{"compound": "an isolated pair of neutral S and Cu atoms", "system": "lowest electronic state found, relative to the separate atoms", "method": "scalar-relativistic r²SCAN", "remark": "not checked against measurements", "potential energy of interaction with the atoms 0.5 Å apart [eV]": 891.3, "potential energy of interaction with the atoms 0.6 Å apart [eV]": 504.7, "potential energy of interaction with the atoms 0.7 Å apart [eV]": 277.4, "potential energy of interaction with the atoms 0.8 Å apart [eV]": 156.7, "potential energy of interaction with the atoms 0.9 Å apart [eV]": 92.42, "potential energy of interaction with the atoms 1 Å apart [eV]": 56.55}
{"compound": "isolated neutral Ne–Ta atom pair", "system": "lowest-energy state found, with respect to the isolated atoms", "method": "scalar-relativistic ωB97M-V", "remark": "not checked against measurements; lacks spin-orbit coupling, which matters here", "potential energy of interaction with the atoms 1.4 Å apart [eV]": 13.62, "potential energy of interaction with the atoms 1.5 Å apart [eV]": 8.796, "potential energy of interaction with the atoms 1.6 Å apart [eV]": 5.754, "potential energy of interaction with the atoms 1.8 Å apart [eV]": 2.512, "potential energy of interaction with the atoms 2 Å apart [eV]": 1.164, "potential energy of interaction with the atoms 2.2 Å apart [eV]": 0.614}
{"compound": "an isolated pair of neutral C and Na atoms", "system": "lowest electronic state found, relative to the separate atoms", "method": "scalar-relativistic CCSD(T)", "remark": "not checked against measurements", "potential energy of interaction with the atoms 0.3 Å apart [eV]": 741.0, "potential energy of interaction with the atoms 0.35 Å apart [eV]": 525.4, "potential energy of interaction with the atoms 0.4 Å apart [eV]": 376.3, "potential energy of interaction with the atoms 0.45 Å apart [eV]": 272.6, "potential energy of interaction with the atoms 0.5 Å apart [eV]": 199.9, "potential energy of interaction with the atoms 0.6 Å apart [eV]": 111.9}
{"compound": "isolated neutral H–Mg atom pair", "system": "lowest-energy state found, with respect to the isolated atoms", "method": "scalar-relativistic PBE0", "remark": "not checked against measurements", "potential energy of interaction with the atoms 0.25 Å apart [eV]": 199.6, "potential energy of interaction with the atoms 0.3 Å apart [eV]": 134.9, "potential energy of interaction with the atoms 0.35 Å apart [eV]": 95.95, "potential energy of interaction with the atoms 0.4 Å apart [eV]": 71.33, "potential energy of interaction with the atoms 0.45 Å apart [eV]": 55.05, "potential energy of interaction with the atoms 0.5 Å apart [eV]": 43.74}